Computed values

orthorhombic In1 Ni4 Sb1 Sn2 (#25), on the lattice of Au4InSn2Sb by HSE06 hybrid DFT (remark: doubtful: a control may not isolate what it is meant to, or may not be quite as described) → DOS near EF (about ±0.2 eV) 0.519 states/eV per atom
monoclinic C2 Fe1 Y2 (#12), no spin by TM → DOS near EF (about ±0.2 eV) 0.862 states/eV per atom
monoclinic Co2 W1 (#12), at 12 GPa by HSE06 hybrid DFT → DOS near EF (about ±0.2 eV) 0.572 states/eV per atom
cubic Ag1 Al1 Ni1 Ta1 (#216) by WC → DOS near EF (about ±0.2 eV) 0.604 states/eV per atom, mean carrier speed at the Fermi energy 3.032 10⁵ m/s
tetragonal Mo2 N2 Si1 Ti1 (#99) by BEEF-vdW → DOS near EF (about ±0.2 eV) 0.917 states/eV per atom
monoclinic Co1 P2 Pd1 Zr4 (#6) by TM → DOS near EF (about ±0.2 eV) 0.688 states/eV per atom
monoclinic Pt2 S6 Ta1 (#12) by HSE06 hybrid DFT → DOS near EF (about ±0.2 eV) 0.405 states/eV per atom
orthorhombic C1 P1 W3 (#63) by GGA-PBEsol → DOS near EF (about ±0.2 eV) 0.573 states/eV per atom
B19 VPt (#51), at 2.5 GPa by mBEEF → DOS near EF (about ±0.2 eV) 0.943 states/eV per atom, mean carrier speed at the Fermi energy 3.318 10⁵ m/s
trigonal B1 In3 N2 P2 (#156), -3.6% biaxial strain in the (0001) plane, other dimensions held by GGA-PBEsol → DOS near EF (about ±0.2 eV) 0.141 states/eV per atom, strain-induced change in total energy 33.09 meV per atom, half-trace of the in-plane stress tensor (compression negative) -9.182 GPa
orthorhombic Cu1 P1 Pd1 Te2 (#36) by HSE06 hybrid DFT → DOS near EF (about ±0.2 eV) 0.204 states/eV per atom
tetragonal Sb1 V2 (#139) by r2SCAN meta-GGA → DOS near EF (about ±0.2 eV) 0.936 states/eV per atom, mean carrier speed at the Fermi energy 3.381 10⁵ m/s
GaSb4P2As3 (R3m) by GGA-PBEsol → DOS near EF (about ±0.2 eV) 0.212 states/eV per atom
tetragonal Ta1 V7 (#139), +4.5% shear strain between [001] and [100] by HSE06 hybrid DFT → DOS near EF (about ±0.2 eV) 1.242 states/eV per atom
tetragonal Fe1 Y4 Zn3 (#123) by PBEsol+SOC → DOS near EF (about ±0.2 eV) 1.133 states/eV per atom, largest single-site spin moment (m_max) 1.561 μB, max. abs. orbital moment on a single atom 0.063 μB
tetragonal Fe1 Ni5 (#123), +3% biaxial strain in the (001) plane, other dimensions held by GGA-PBEsol → DOS near EF (about ±0.2 eV) 1.335 states/eV per atom, spin polarization near EF -73.38 %, largest single-site spin moment (m_max) 2.699 μB, strain-induced change in total energy 26.58 meV per atom, half-trace of the in-plane stress tensor (compression negative) 12.54 GPa
hexagonal Al1 C1 W2 (#194), +3.38% shear strain between [11-20] and [0001] by HSE06 hybrid DFT → DOS near EF (about ±0.2 eV) 0.429 states/eV per atom, strain-induced change in total energy 6.852 meV per atom, shearing stress 4.783 GPa
cubic Ba1 Nd1 Pt4 (#216) by PBEsol+SOC → DOS near EF (about ±0.2 eV) 1.489 states/eV per atom, largest single-site spin moment (m_max) 3.073 μB, max. abs. orbital moment on a single atom 2.337 μB
orthorhombic Ge4 Nb1 Ti2 Zr3 (#38) by GGA-PBEsol → DOS near EF (about ±0.2 eV) 0.835 states/eV per atom
cubic Co7 Cu1 (#225) by WC → DOS near EF (about ±0.2 eV) 1.139 states/eV per atom, spin polarization near EF -72.99 %, largest single-site spin moment (m_max) 1.615 μB
hexagonal ordered Ta₀.₅Nb₀.₅Pd₃ (#187) by r²SCAN+SOC → DOS near EF (about ±0.2 eV) 0.491 states/eV per atom
tetragonal B1 Pd1 (#141), on the lattice of CoB by r²SCAN-L → DOS near EF (about ±0.2 eV) 0.404 states/eV per atom
trigonal C1 Ge6 Si1 (#156) by GFN1-xTB (tight binding) → DOS near EF (about ±0.2 eV) 0.128 states/eV per atom
WMo2ReS8, sheet, +2% uniaxial strain along a shortest lattice vector, other dimensions held by r2SCAN meta-GGA → DOS near EF (about ±0.2 eV) 0.216 states/eV per atom, strain-induced change in total energy 4.237 meV per atom, in-plane uniaxial stress (+ tensile, − compressive) 2.461 N/m
orthorhombic Cu3 Ni1 Rh1 (#44), on the lattice of CoNiCu3 by HSE06 hybrid DFT → DOS near EF (about ±0.2 eV) 0.488 states/eV per atom
orthorhombic Se2 Ta1 (#42) by rev-vdW-DF2 → DOS near EF (about ±0.2 eV) 0.818 states/eV per atom, mean carrier speed at the Fermi energy 2.592 10⁵ m/s
trigonal Hf1 Mo2 N4 V1 (#156) by r²SCAN-L (remark: doubtful: the average over energy may be far from the value at the Fermi level itself, and can even change the other way) → DOS near EF (about ±0.2 eV) 0.464 states/eV per atom
rhombohedral Al1 Ba1 Cu1 Zn1 (#160) by r2SCAN meta-GGA → DOS near EF (about ±0.2 eV) 0.536 states/eV per atom, mean carrier speed at the Fermi energy 4.762 10⁵ m/s
tetragonal Co4 Si5 (#139), on the lattice of Co4Ni5 by SOGGA → DOS near EF (about ±0.2 eV) 0.392 states/eV per atom
orthorhombic Co3 Mn2 Sn1 (#65) by GGA-PBEsol → DOS near EF (about ±0.2 eV) 0.479 states/eV per atom, spin polarization near EF 92.44 %, largest single-site spin moment (m_max) 2.971 μB
hexagonal ordered In₀.₅Al₀.₅Sb (#186) by r²SCAN+D3(BJ) → DOS near EF (about ±0.2 eV) 0.268 states/eV per atom
monoclinic Ag1 Au3 Sn3 (#8), +1% biaxial strain in the (100) plane, other dimensions held by DFT-LDA → DOS near EF (about ±0.2 eV) 0.379 states/eV per atom